First-principles data

2H-SiC (starting prototype: wurtzite) was studied in PBE, where its energy difference ΔE with respect to the P3m1 phase equals 2.72 meV atom⁻¹. Within PBE, ordered ZnS0.5Se0.5 [R3m] (remark: doubtful: it includes the strain energy of another functional's geometry) is found to have an energy difference ΔE with respect to the P3m1 phase of -3.68 meV atom⁻¹.